| formula | space group | case | theory | remark | isotropic component of the aluminum-27 hyperfine interaction [MHz] | axial part b of the aluminum-27 hyperfine interaction (A∥ = A$_{iso}$ + 2b) [MHz] |
|---|---|---|---|---|---|---|
| alpha-Al2O3 | R-3c | Zr on Al's site next to interstitial H, charge +1, spin 1/2, about C1 symmetry, nucleus: Al with 6 O at 1.83 to 2.04 Å, 3.36 Å from the atom with the most spin | r²SCAN on HSE06 geometries | this charge is never the stable one; the isotropic part lacks core polarization | 9.16 | 1.45 |
| wurtzite aluminium nitride | - | Hf$_{Al}$ defect, charge -1, spin 1, about Cs symmetry, nucleus: Al with 4 N at 1.81 to 1.90 Å, 3.24 Å from the atom with the most spin, mean of 2 alike | PBEsol on HSE06 geometries | the ground state is unsure; the isotropic part lacks core polarization | 40.9 | 1.26 |